Simulation summary

r2SCAN+rVV10 gives Rh3SbTe5 (P2/m) a density of 8.37 g/cm³, an energy above competing phases of 18 meV/atom, a cohesive energy of 4.13 eV/atom and a states at Fermi level of 0.29 per eV per atom.

r2SCAN+rVV10 predicts that SnTeO4 (P2_1) has a density of 6.45 g/cm³, an energy above competing phases of 35 meV/atom and a cohesive energy of 4.40 eV/atom.

DFT (r2SCAN) predicts that MnLuSiO5 (C2/c) has a density of 6.33 g/cm³, an energy above competing phases of 44 meV/atom and a cohesive energy of 6.31 eV/atom.

DFT (r2SCAN) gives Li2CaCrC2H2 (Cmcm) a density of 2.36 g/cm³, a cohesive energy of 3.67 eV/atom and a states at Fermi level of 0.255 per eV per atom.

DFT (r2SCAN) gives CuBiO3 (R3c) a density of 9.09 g/cm³, an energy above competing phases of 64 meV/atom and a cohesive energy of 3.86 eV/atom.

LAK predicts that CaBaSi (Pnma) has a density of 3.41 g/cm³ and an energy above competing phases of 8 meV/atom.

r2SCAN+U predicts that Ru2FeCuO6 (C2/m) has a density of 6.33 g/cm³, an energy above competing phases of 31 meV/atom and a states at Fermi level of 0.23 per eV per atom.

r2SCAN+U+rVV10 gives CuFeRh2O5 (P63/mmc) a density of 6.66 g/cm³ and an energy above competing phases of 43 meV/atom.

r2SCAN+U+rVV10 gives TiAsO3 (C2/c) a density of 4.50 g/cm³ and an energy above competing phases of 201 meV/atom.

r2SCAN+U gives Re3Ti5Sr6Ba2O24 (R-3) a density of 6.65 g/cm³, an energy above competing phases of 23 meV/atom and a states at Fermi level of 0.05 per eV per atom.

DFT (r2SCAN) predicts that Ra2Sn (Pnma) has a density of 6.48 g/cm³, an energy above competing phases of -54 meV/atom and a cohesive energy of 2.69 eV/atom.

DFT (r2SCAN) predicts that Al2Ni2ScSi (Cmcm) has a density of 4.70 g/cm³, an energy above competing phases of 72 meV/atom, a cohesive energy of 4.88 eV/atom and a states at Fermi level of 0.48 per eV per atom.

DFT (r2SCAN) predicts that La2PdIrO6 (P21/c) has a density of 8.56 g/cm³, an energy above competing phases of 101 meV/atom and a cohesive energy of 5.82 eV/atom.

DFT (r2SCAN) predicts that BaYO4B (P-62m) has a density of 4.85 g/cm³, an energy above competing phases of 33 meV/atom and a cohesive energy of 6.69 eV/atom.

r2SCAN+U gives Mo7AlO12 (R-3) a density of 6.41 g/cm³ and an energy above competing phases of 20 meV/atom.

DFT (r2SCAN) predicts that Cu3Zr (P2_1/c) (non-spin-polarized) has a density of 8.28 g/cm³, a cohesive energy of 4.51 eV/atom and a states at Fermi level of 0.482 per eV per atom.

DFT (r2SCAN) gives Al3Pt2V (P-3m1) a density of 9.41 g/cm³, an energy above competing phases of 18 meV/atom, a cohesive energy of 5.38 eV/atom and a states at Fermi level of 0.32 per eV per atom.

r2SCAN+rVV10 gives Bi2CuAlS5 (Pmm2) a density of 5.67 g/cm³, an energy above competing phases of 82 meV/atom and a cohesive energy of 3.75 eV/atom.

DFT (r2SCAN) predicts that NaZnBi6 (R-3m) has a density of 8.27 g/cm³, an energy above competing phases of 36 meV/atom, a cohesive energy of 2.10 eV/atom and a states at Fermi level of 0.20 per eV per atom.

r2SCAN+rVV10 predicts that Al2Te2S (Imm2) has a density of 3.77 g/cm³, an energy above competing phases of 33 meV/atom and a cohesive energy of 3.86 eV/atom.

r2SCAN+U gives FeMnF6 (C2/c) a density of 3.70 g/cm³.

r2SCAN+U gives MnCo4O5 (Imm2) a density of 5.08 g/cm³ and an energy above competing phases of 12 meV/atom.

DFT (r2SCAN) predicts that rhombohedral copper scandium oxide has a density of 4.59 g/cm³, an energy above competing phases of 12 meV/atom and a cohesive energy of 5.99 eV/atom.

r2SCAN+rVV10 gives MnPdSb6 (Pn-3) a density of 7.09 g/cm³, a cohesive energy of 3.24 eV/atom and a states at Fermi level of 0.48 per eV per atom.

DFT (r2SCAN) gives AlOs3Tc4 (P4/mmm) a density of 14.52 g/cm³, an energy above competing phases of 164 meV/atom and a states at Fermi level of 0.85 per eV per atom.

HSEsol predicts that SnCu3Li5Na6Te9 (C222_1) has a density of 4.55 g/cm³ and an energy above competing phases of 39 meV/atom.

DFT (r2SCAN) gives Pb7Hg2Mg10Sr2 (I4mm) a density of 6.37 g/cm³, an energy above competing phases of 58 meV/atom, a cohesive energy of 2.21 eV/atom and a states at Fermi level of 0.12 per eV per atom.

DFT (r2SCAN) predicts that Fe2CoGeTe2 (R3m) has a density of 6.73 g/cm³, an energy above competing phases of 48 meV/atom, a cohesive energy of 3.85 eV/atom and a states at Fermi level of 0.32 per eV per atom.

DFT (r2SCAN) predicts that PtSe (R-3m) has a density of 11.23 g/cm³, an energy above competing phases of 64 meV/atom, a cohesive energy of 4.44 eV/atom and a states at Fermi level of 0.51 per eV per atom.

DFT (r2SCAN) gives NiTaAs (Pnma) a density of 12.41 g/cm³, an energy above competing phases of 36 meV/atom, a cohesive energy of 5.61 eV/atom and a states at Fermi level of 0.12 per eV per atom.

In the lab, Sn (I41/amd) shows a cohesive energy of 303 kJ/mol (atomisation enthalpy). In the lab, Sn (white tin (tetragonal), I41/amd) shows a density of 7.31 g/cm³. r2SCAN+rVV10 predicts that simple hexagonal elemental tin has a density of 7.29 g/cm³, a cohesive energy of 3.39 eV/atom and a states at Fermi level of 0.464 per eV per atom.

DFT-PBEsol gives Mn2Ti4Sc (I4/mmm) a density of 5.41 g/cm³, an energy above competing phases of 132 meV/atom and a states at Fermi level of 1.20 per eV per atom.